{"formula": "ditellurium bromide", "sg": "Pnma, #62", "case": "Br-site Cl (Cl_Br) (site 2 of 2), 1/16 substitution", "xc": "r2SCAN+D3(BJ)", "ΔE_sub [eV]": -0.13}
{"formula": "InAlS2", "sg": "C2/m, #12", "case": "S-site I (I_S) (2-fold site), 1/16 substitution", "xc": "PET-OMat-S (machine-learned potential)", "ΔE_sub [eV]": 0.77}
{"formula": "ZnSiN2", "sg": "I-42d", "case": "Li substituting for Zn, 1 in 8", "xc": "MACE-MPA-0 (machine-learned potential)", "ΔE_sub [eV]": -0.42}
{"formula": "Ti3Al7", "sg": "P-1", "case": "Sn substituting for Al (site 3 of 4), 1 in 21", "xc": "rev-vdW-DF2", "remark": "doubtful: it includes the strain energy of another functional's geometry", "ΔE_sub [eV]": 1.05}
{"formula": "MnZnGa2", "sg": "P4/mmm", "case": "Al substituting for Zn, 1 in 8", "xc": "DFT (PBEsol)", "remark": "doubtful", "ΔE_sub [eV]": -0.01}
{"formula": "tetradymite-type Sb2SeTe2", "case": "Te-site Ge (Ge_Te), 1/14 substitution", "xc": "HSE06+D3(BJ)", "remark": "doubtful: it includes the strain energy of another functional's geometry", "ΔE_sub [eV]": 1.41}
{"formula": "Cd2Hg3Zn3S8", "sg": "P-4", "case": "Bi substituting for Zn (site 1 of 2), 1 in 6", "xc": "DFT-LDA", "remark": "doubtful: it includes the strain energy of another functional's geometry", "ΔE_sub [eV]": 2.61}
{"formula": "VPt3Te8", "sg": "P-3m1", "case": "Hf substituting for Pt (site 2 of 2), 1 in 9", "xc": "PET-OMat-S (machine-learned potential)", "remark": "doubtful: it includes the strain energy of another functional's geometry", "ΔE_sub [eV]": -0.07}
{"formula": "Bi10Se3", "sg": "R-3m, #166", "case": "Se-site Te (Te_Se) (3-fold site), 1/12 substitution", "xc": "PET-MAD-S 1.6+D3(BJ) (machine-learned potential)", "ΔE_sub [eV]": 0.19}
{"formula": "Ta2SnO6", "sg": "C2/c", "case": "Pb substituting for Sn, 1 in 4", "xc": "DFT (PBEsol)", "ΔE_sub [eV]": 0.01}
{"formula": "δ′-NbN", "sg": "P63/mmc", "case": "Ti substituting for Nb, 1 in 18", "xc": "HSE06 hybrid DFT", "remark": "doubtful: it includes the strain energy of another functional's geometry", "ΔE_sub [eV]": -0.88}
{"formula": "lithium niobite (LiNbO2)", "case": "Li-site Re (Re_Li), 1/8 substitution", "xc": "DFT (PBEsol)", "ΔE_sub [eV]": 9.13}